Computed values

| Crystal | Space group | Case | Theory | Remark | θD from the mean sound velocity [K] | expt. |
|---|---|---|---|---|---|---|
| TaP | I41md | - | optB88-vdW | - | 427.2 | - |
| Ga2B3P5 | Imm2 | - | MACE-MPA-0 (machine-learned potential) | - | 516.6 | - |
| Al₃As₂P | #156 | - | r2SCAN | - | 448.0 | - |
| ordered SnGe₀.₅Si₁.₅N₄ | #6 | - | PET-OMat-S (machine-learned potential) | - | 515.1 | - |
| potassium tantalate | #221 | - | PBEsol | - | 606.3 | Debye temperature = 594 K (cubic perovskite, from elastic constants, low-temperature limit) |
| In2Ga3As2Sb3 | Cm | - | PET-OMat-S (machine-learned potential) | - | 233.8 | - |
| CdNiTe₂ | #8 | - | PET-OMat-S (machine-learned potential) | - | 121.5 | - |
| InGaAlN₃ | #156 | - | LDA | - | 558.7 | - |
| Co | Fm-3m | - | PBE | - | 499.5 | Debye temperature = 410 K (cubic) |
| In₃Ga₂AlP₆ | #8 | - | GFN1-xTB (tight binding) | - | 324.3 | - |
| Ga2PSb | P-4m2 | - | r2SCAN | - | 335.3 | - |
| TaRuCo₂ | #123 | - | PBEsol | - | 465.3 | - |
| ordered Mg₀.₅Zn₀.₅Si₂O₅ | #38 | - | r2SCAN | - | 754.6 | - |
| BaPbZr₂O₆ | #25 | - | PBEsol | - | 431.7 | - |
| ordered AlP₀.₅As₀.₂₅Sb₀.₂₅ | #160 | - | PBEsol | - | 398.4 | - |
| SbB3O6 | C2 | - | PBEsol | - | 446.5 | - |
| PbMg₂Se₃ | #164 | - | PBE | - | 271.5 | - |
| dhcp aluminum | - | initial space group P63/mmc | PBE+D3(BJ)-ATM | - | 460.9 | Al (phase not stated): Debye temperature = 428 K (limit as T approaches 0 K) |
| B₆Sb | #166 | - | PBEsol | - | 848.9 | - |
| tin dioxide | #60 | cell parameters taken from PbO₂ | r2SCAN | - | 466.0 | unstrained SnO2 (rutile, P42/mnm): Debye temperature = 563 K |
| nickel | #225 | - | LAK | - | 520.6 | Debye temperature = 375 K (fcc) |
| ZrTiN2 | P4/mmm | - | LDA | - | 788.1 | - |
| GeSi4C5 | Cm | - | PET-OMat-S (machine-learned potential) | - | 842.7 | - |
| awaruite (FeNi₃) | - | - | r2SCAN | - | 513.8 | FeNi3 (phase not stated): Debye temperature = 400 K (calorimetric, approximate value, specific heat) |
| BiSe | P63/mmc | - | GFN1-xTB (tight binding) | - | 231.9 | - |
| zinc germanium nitride | #166 | - | LDA | - | 597.9 | - |
| hcp palladium | #194 | - | r2SCAN | - | 219.8 | Pd (phase not stated): Debye temperature = 275 K (calorimetric, at T about half the Debye temperature) |
| ordered Ca₀.₅Sr₀.₅SnO₃ | #25 | - | PBE | - | 471.5 | - |
| Al₃P₂As | #119 | - | PBE+D3(BJ) | - | 474.0 | - |
| PtAu | R-3m | - | RPBE | - | 203.7 | - |
| Ga₂AlNAs₂ | #44 | - | MACE-MPA-0+D3(BJ) (machine-learned potential) | doubtful: it relaxed to a cell whose proportions differ from the given one's by over 8% | 312.5 | - |
| ordered InP₀.₅As₀.₂₅Sb₀.₂₅ | #6 | - | PBE | doubtful | 236.9 | - |